Computed values

Formula	Space group	Case	Theory	Remark	Result
Fe6AlSnC2	Fm-3m	-	HISS	-	average DOS within approximately ±0.2 eV of the Fermi level 0.281 states/eV per atom; near-E_F spin polarization -61.53 %; highest spin magnetic moment among all atomic sites 2.268 μB
MnFePtNi	P4mm	at 3 gigapascals	DFT (PBEsol)	not the ground state	average DOS within approximately ±0.2 eV of the Fermi level 1.272 states/eV per atom; average Fermi velocity 2.191 10⁵ m/s; near-E_F spin polarization -67.51 %; highest spin magnetic moment among all atomic sites 3.427 μB
WZrTe4	Cmm2	-	hybrid DFT (HSE06)	-	average DOS within approximately ±0.2 eV of the Fermi level 0.245 states/eV per atom
BaAgAl2	R-3m	keeping the BaAgZn2 lattice	HISS	-	average DOS within approximately ±0.2 eV of the Fermi level 0.728 states/eV per atom; average Fermi velocity 4.120 10⁵ m/s
EuPd3B	Pm-3m	-	PBEsol+U	-	average DOS within approximately ±0.2 eV of the Fermi level 0.800 states/eV per atom; near-E_F spin polarization 7.21 %; highest spin magnetic moment among all atomic sites 6.718 μB
Hf5ZrO3	R3	-	SCAN	-	average DOS within approximately ±0.2 eV of the Fermi level 0.225 states/eV per atom
monoclinic vanadium(IV) telluride	-	(010) plane strained biaxially by +1%	BEEF-vdW	-	average DOS within approximately ±0.2 eV of the Fermi level 0.630 states/eV per atom; strain energy per atom 0.997 meV atom⁻¹; average in-plane stress (tensile positive) 0.657 GPa
Ta2GaC MAX phase	P63/mmc	uniaxial [1-100] strain of +0.75%	DFT (r2SCAN)	-	average DOS within approximately ±0.2 eV of the Fermi level 0.365 states/eV per atom; strain energy per atom 0.658 meV atom⁻¹; axial stress under uniaxial loading (tensile positive) 1.942 GPa
LaAu5	P6/mmm	-	SCAN+rVV10	-	average DOS within approximately ±0.2 eV of the Fermi level 0.431 states/eV per atom
ReIr8	I4/mmm	-	DFT (r2SCAN)	-	average DOS within approximately ±0.2 eV of the Fermi level 0.688 states/eV per atom; G_VRH 242.2 GPa; E_Hill 598.9 GPa; elastic tensor component C11 718.7 GPa; elastic tensor component C12 160.3 GPa; elastic tensor component C13 252.7 GPa
La2YO2	I4/mmm	uniaxial [100] strain of +3.6%	hybrid DFT (HSE06)	-	average DOS within approximately ±0.2 eV of the Fermi level 0.729 states/eV per atom
1T-PtSe2	P-3m1	+1.8% shear strain between [1-100] and [11-20]	r2SCAN+D3(BJ)	-	average DOS within approximately ±0.2 eV of the Fermi level 0.156 states/eV per atom; average Fermi velocity 3.446 10⁵ m/s; strain energy per atom 1.341 meV atom⁻¹; shear stress component 1.135 GPa
In2Al2NAs3	Amm2	shear strain of +6.75% between the [100] and [001] directions	hybrid DFT (HSE06)	doubtful: the average over energy may be far from the value at the Fermi level itself, and can even change the other way	average DOS within approximately ±0.2 eV of the Fermi level 0.061 states/eV per atom
Sn3S2Te4	P3m1	uniaxial [11-20] strain of +1.5%	rev-vdW-DF2	-	average DOS within approximately ±0.2 eV of the Fermi level 0.424 states/eV per atom; axial stress under uniaxial loading (tensile positive) 0.537 GPa
UCuP2	I4/mmm	+4.5% biaxial (001) strain at constant perpendicular cell length	hybrid DFT (HSE06)	-	average DOS within approximately ±0.2 eV of the Fermi level 0.235 states/eV per atom; near-E_F spin polarization 28.27 %; highest spin magnetic moment among all atomic sites 1.955 μB; strain energy per atom 50.24 meV atom⁻¹; average in-plane stress (tensile positive) 9.738 GPa
WPt5	P4/mmm	at 8 GPa	DFT (r2SCAN)	-	average DOS within approximately ±0.2 eV of the Fermi level 1.104 states/eV per atom
W2Ru5	R-3m	+2.4% biaxial (0001) strain at constant perpendicular cell length	r2SCAN+SOC	-	average DOS within approximately ±0.2 eV of the Fermi level 1.131 states/eV per atom
Zr2NbMo3	R-3m	-	DFT (PBEsol)	-	average DOS within approximately ±0.2 eV of the Fermi level 0.675 states/eV per atom; G_VRH 60.51 GPa; E_Hill 163.9 GPa; elastic tensor component C11 277.5 GPa; elastic tensor component C12 153.1 GPa; elastic tensor component C13 138.1 GPa
AgCu2Cl4	P-42m	-	LAK	doubtful: the average over energy may be far from the value at the Fermi level itself, and can even change the other way	average DOS within approximately ±0.2 eV of the Fermi level 1.097 states/eV per atom
Zr2Nb2Ge3	C2/m	(001) plane strained biaxially by +0.75%	DFT (PBEsol)	-	average DOS within approximately ±0.2 eV of the Fermi level 0.445 states/eV per atom; strain energy per atom 1.593 meV atom⁻¹; average in-plane stress (tensile positive) 1.817 GPa
Y2MoCo2	Immm	-	DFT (r2SCAN)	-	average DOS within approximately ±0.2 eV of the Fermi level 0.807 states/eV per atom
Ru8Cu	I4/mmm	-	DFT (r2SCAN)	-	average DOS within approximately ±0.2 eV of the Fermi level 0.825 states/eV per atom
HfPdMnGa	F-43m	-	DFT (PBEsol)	-	average DOS within approximately ±0.2 eV of the Fermi level 0.393 states/eV per atom; average Fermi velocity 1.878 10⁵ m/s; G_VRH 68.64 GPa; E_Hill 182.8 GPa; elastic tensor component C11 255.4 GPa; elastic tensor component C12 143.3 GPa
Pd2AgSn	P4/mmm	keeping the Pd2CuSn lattice	DFT (PBEsol)	-	average DOS within approximately ±0.2 eV of the Fermi level 0.418 states/eV per atom; average Fermi velocity 6.558 10⁵ m/s; G_VRH 65.35 GPa; E_Hill 179.3 GPa; elastic tensor component C11 291.0 GPa; elastic tensor component C12 196.3 GPa